First-principles data

tetragonal ordered Hf₀.₅Ti₀.₅Bi₂ (space group I422) | r2SCAN+rVV10 | partial DOS of Hf 5d states at E_F per eV and Hf atom: 0.35 | partial DOS of Ti 3d states at E_F per eV and Ti atom: 0.70 | partial DOS of Bi 6s states at E_F per eV and Bi atom: 0.024 | partial DOS of Bi 6p states at E_F per eV and Bi atom: 0.23
monoclinic C₇H₆AgN₅ (space group P2₁/c) | r2SCAN+rVV10 | mean atomic volume: 9.8 Å³ per atom
triclinic YPSe₂S₂ (space group P-1) | r2SCAN+rVV10 | average Y Bader charge: 2.00 e | average P Bader charge: 0.97 e | average Se Bader charge: -0.57 e | average S Bader charge: -0.91 e
monoclinic Mn(NH₃)₂F₂ (space group C2/m) | r2SCAN+U+rVV10 | N–H nearest-neighbor distance: 1.01 angstrom | H–F nearest-neighbor distance: 1.89 angstrom | Mn–F nearest-neighbor distance: 2.17 angstrom
tetragonal Ca₂RhIr₃Sn₄ (space group P-4m2) | DFT-r2SCAN | density of states at the Fermi level: 0.46 per eV per atom
tetragonal SrMg₂Pd₂ (space group I4/mmm) | DFT-r2SCAN | K_0: 60 GPa
triclinic KNa₂TiF₆ (space group P1) | DFT-HSE06 | calculated E_gap: 3.40 eV
KAgSrCl4 (space group P21/m) | r2SCAN+rVV10 shifted to the HSE06 gap | direct-transition absorption onset at α = 1 × 10⁴ cm⁻¹: 4.98 eV | calculated blueshift of the absorption onset from the bandgap: 0.30 eV | direct-transition absorption onset at α = 10 × 10⁴ cm⁻¹: 6.21 eV | α at 589 nm (direct transitions only): 0.00 per μm | maximum theoretical PV efficiency for a 0.5-micrometer-thick absorber (direct absorption only): 0.0 %